DFT results

* molybdenum oxytetrachloride (MoOCl4) (I4): HSE06 calculated bandgap 2.23 eV
* Ca2HgO3 (P-3m1): HSE06 calculated bandgap 2.53 eV
* ZrTeS4 (P2/m): LDA calculated bandgap 0.93 eV
* Sc2TiPd (P4/mmm), on the lattice of Sc2ZrPd: N12-SX calculated bandgap 0.00 eV